Computed values

DFT-r2SCAN predicts that Ba3Hf2MoO9 (P-3m1) has a lattice parameter a of 5.855 angstrom and a lattice parameter c of 7.170 angstrom.